Simulation summary

formula; symmetry; case; method; remark; result
ordered Sr₀.₅Ca₀.₅TiO₃; I-42m; -; DFT-PBEsol; without LO-TO splitting; ω_max(Γ) 817 cm^-1
CuZn₄ intermetallic; C2/m; uniaxially strained by +3% along [100]; DFT-PBE; -; "cell parameter a 17.14 Å; unit-cell edge length b 2.726 Å; lattice constant c 6.400 Å; ρ 7.569 g/cc; mean nearest-neighbour distance 2.626 Å; shortest Cu–X distance (X in the first shell) 2.621 Å"
zincblende zinc monosulfide; -; +3% biaxial strain in (001), no Poisson relaxation; DFT-PBE; -; average in-plane stress (tensile positive) 4.025 GPa
titanium monoaluminide (TiAl); P4/mmm; lattice parameters set to MnAl values; DFT-PBE; -; "N(E) within ~0.2 eV of EF 0.804 states/eV per atom; mean Fermi velocity ⟨vF⟩ 3.990 10⁵ m/s; intraband plasma frequency ωp (isotropic average) 5.431 eV; bare in-plane plasma frequency ωp,ab 5.693 eV; c-axis Drude plasma frequency 4.863 eV; directionally averaged resistivity–mean free path product 7.520 10⁻¹⁶ Ω m²"
cerium zirconium oxide Ce₂ZrO₆; P-3m1; -; DFT-HSE06; -; calculated minimum vertical band gap 3.508 eV
Sr₄SbNbS₈; C2/m; -; PET-OMat-S (machine-learned potential); -; volume per atom 26.6 Å³/atom
ZrSSe; R3m; on the lattice of SnSSe; PET-OMat-S (machine-learned potential); -; elastic stiffness constant C44 19.72 GPa
YScInAlO₆; R3; uniaxial strain ∥ [1-100]: +3%, transverse dimensions constant; SevenNet-0 (machine-learned potential); -; "strain energy 9.076 meV per atom; σ (uniaxial, tension positive) 7.779 GPa"